GaAlNP (Cm, monoclinic), +1.6% (001) biaxial strain by DFT (r2SCAN) => distance from P to its farthest first-shell neighbor 2.397 Å, out-of-plane strain normal to (001) -1.317 %
Ga$_6$PAs$_2$Sb$_3$ (Pm, monoclinic), uniaxial strain ε = +1% along [010] by DFT (PBEsol) => distance from P to its farthest first-shell neighbor 2.477 Å